Computed values

| compound | symmetry | theory | result |
|---|---|---|---|
| ScPdZn2 | Fm-3m | r²SCAN | imaginary part of the interband dielectric function at 0.5 eV 15; imaginary part of the interband dielectric function at 0.75 eV 17; imaginary part of the interband dielectric function at 1 eV 20; imaginary part of the interband dielectric function at 1.25 eV 18; imaginary part of the interband dielectric function at 1.5 eV 21; imaginary part of the interband dielectric function at 2 eV 13 |
| Ni2SnTe (nickel tin telluride) | #187 | r²SCAN | imaginary part of the interband dielectric function at 0.5 eV 32; imaginary part of the interband dielectric function at 0.75 eV 36; imaginary part of the interband dielectric function at 1 eV 37; imaginary part of the interband dielectric function at 1.25 eV 29; imaginary part of the interband dielectric function at 1.5 eV 21; imaginary part of the interband dielectric function at 2 eV 16 |
| Mg-Rh-Bi compound Mg4Rh2Bi5 | #10 | r²SCAN | imaginary part of the interband dielectric function at 0.5 eV 62; imaginary part of the interband dielectric function at 0.75 eV 48; imaginary part of the interband dielectric function at 1 eV 35; imaginary part of the interband dielectric function at 1.25 eV 28; imaginary part of the interband dielectric function at 1.5 eV 26; imaginary part of the interband dielectric function at 2 eV 16 |
| Pd-Cu-Au compound Pd5CuAu6 | #71 | r²SCAN | imaginary part of the interband dielectric function at 3 eV 11; imaginary part of the interband dielectric function at 5 eV 5.0 |
| ScNiRhSi3 | I4/mmm | r²SCAN | imaginary part of the interband dielectric function at 3 eV 14; imaginary part of the interband dielectric function at 5 eV 11 |
| TaSb2 | C2/m | r²SCAN | imaginary part of the interband dielectric function at 3 eV 22; imaginary part of the interband dielectric function at 5 eV 16 |
| Y5InSe4 (yttrium indium selenide) | #87 | r2SCAN+rVV10 | imaginary part of the interband dielectric function at 3 eV 6.9; imaginary part of the interband dielectric function at 5 eV 5.4 |
| La3Au2Zn2Ge4 | Immm | r²SCAN | imaginary part of the interband dielectric function at 3 eV 16; imaginary part of the interband dielectric function at 5 eV 8.6 |
| Zr-Ni-Cu compound ZrNi4Cu | #216 | r²SCAN | imaginary part of the interband dielectric function at 3 eV 13; imaginary part of the interband dielectric function at 5 eV 9.8 |
| MgTiB4 | P6/mmm | r²SCAN | imaginary part of the interband dielectric function at 3 eV 9.6; imaginary part of the interband dielectric function at 5 eV 7.3 |
| ScV2O4 (scandium vanadium oxide) | #141 | r2SCAN+U | imaginary part of the interband dielectric function at 0.5 eV 0.07; imaginary part of the interband dielectric function at 0.75 eV 0.03; imaginary part of the interband dielectric function at 1 eV 0.40; imaginary part of the interband dielectric function at 1.25 eV 0.22; imaginary part of the interband dielectric function at 1.5 eV 0.10; imaginary part of the interband dielectric function at 2 eV 0.05 |
| Ca-Pt-Au-Ga compound CaPtAu2Ga4 | #166 | r²SCAN | imaginary part of the interband dielectric function at 0.5 eV 40; imaginary part of the interband dielectric function at 0.75 eV 23; imaginary part of the interband dielectric function at 1 eV 24; imaginary part of the interband dielectric function at 1.25 eV 34; imaginary part of the interband dielectric function at 1.5 eV 25; imaginary part of the interband dielectric function at 2 eV 25 |
| Hf-Ta-Ni compound HfTaNi6 | #187 | r²SCAN | imaginary part of the interband dielectric function at 3 eV 20; imaginary part of the interband dielectric function at 5 eV 11 |
| Te3Se | Im-3m | r2SCAN+rVV10 | imaginary part of the interband dielectric function at 3 eV 0.68; imaginary part of the interband dielectric function at 5 eV 0.18 |
| Ca-Cu-Al compound Ca3Cu6Al2 | #229 | r²SCAN | imaginary part of the interband dielectric function at 3 eV 8.2; imaginary part of the interband dielectric function at 5 eV 4.5 |
| Sr4PdBi2Sb2 (strontium palladium bismuth antimonide) | #12 | r2SCAN+rVV10 | imaginary part of the interband dielectric function at 0.5 eV 4.8; imaginary part of the interband dielectric function at 0.75 eV 8.9; imaginary part of the interband dielectric function at 1 eV 11; imaginary part of the interband dielectric function at 1.25 eV 22; imaginary part of the interband dielectric function at 1.5 eV 20; imaginary part of the interband dielectric function at 2 eV 17 |